Crystal; Space group; System; Theory; Result
LaNi2As2; Pnma; (001) surface, no spin; DFT-r2SCAN; work function 4.3 eV
AgAu3Pt2; Cmcm; -; r²SCAN+D4; volume 17 Å3/atom
Fe28Ga5Te8; P4/m; -; DFT-r2SCAN; computed bandgap 0.0 eV
NaReO3; P21/m; -; DFT-HSE06; magnetization M 0.0 μB per atom
GaNiSn; P4/nmm; -; DFT-r2SCAN; "D_calc 7.87 g/cm^3; energy relative to competing phases 94 meV/atom; E_coh 3.77 eV atom⁻¹; density of states at the Fermi energy 0.35 per eV per atom"
Ta4Co3Au2; I4/mmm; -; r²SCAN, by a search for non-collinear orders; net moment μ_net with unconstrained spin directions 5.67 μB per formula unit
BBe2F2O3Rb; R32; (0001)-oriented surface; DFT-r2SCAN; ionization energy 5.8 eV
AlPt2Zr; P63/mmc; (10-16)-oriented surface; DFT-r2SCAN; work function 3.9 eV